With PBEsol+D3(BJ), we obtain for a P_Te center in hexagonal gallium monotelluride (site fraction 1/16) a calculated energy gap between occupied and unoccupied states of 0.000 eV. Calculations on an Y_Hf center (site 1 of 2) in BaSr2Hf3O9 (P4/mmm, no. 123) (site fraction 1/6) with r2SCAN yield a net μ_spin per cell of 1 Bohr magnetons and a highest spin magnetic moment among all atomic sites of 0.101 Bohr magnetons. Calculations on sodium strontium orthoborate (NaSrBO3) (C2/m, no. 12) with G0W0+BSE yield an exciton binding energy (lowest direct state) of 0.837 eV and a refractive index at 589 nm including excitonic effects of 1.735. With PBEsol, we obtain for a Ru_Fe center (site 3 of 3) in Fe3Co3Ni4 (P3m1, no. 156) (Ru doping level: 11.1%) a density of states N(E) averaged over approximately E_F ± 0.4 eV of 1.190 states/eV per atom, a spin polarisation of the electronic states near the Fermi level of -34.37 %, a net μ_spin per cell of 40.89 Bohr magnetons and a highest spin magnetic moment among all atomic sites of 2.337 Bohr magnetons. Calculations on neutral rubidium on the potassium site in Au3 Bi2 K1 Rb2 (R-3m) (32-atom cell, from the pure elements) with r²SCAN+D4+SOC (remark: doubtful: it includes the strain energy of another functional's geometry) yield an E_form of -0.2 eV. With HSEsol, we obtain for Ca2ZnNSb (P21/m, no. 11) a volume per atom of 21 A^3/atom. With PBEsol, we obtain for RbKCdO2 (110) (I4mm, no. 107) (11.3-Å-thick slab) a specific surface energy of 0.2 J/m2. With r2SCAN, we obtain for the (110) surface of BeTlCl3 (C2/m) (13.5 Å film) an ionization potential (IP) of 7.2 eV.